Simulation summary

1. MoCd6 (Fm-3m, No. 225): PBEsol highest spin magnetic moment among all atomic sites 0.124 μ_B
2. LiZnFeF6 (P-31c, No. 163): PBE+U calculated gap between occupied and unoccupied bands at the sampled k-points (may overestimate the band gap, reported as 0 below 0.1 eV) 3.77 eV